ordered CuGaSe$_{0.5}$S$_{0.5}$Te (space group C2) / SCAN (remark: doubtful: it includes the strain energy of another functional's geometry) / ΔE$_{mix}$ vs. I212121 CuGaSTe and I212121 CuGaSeTe -1.687 meV per atom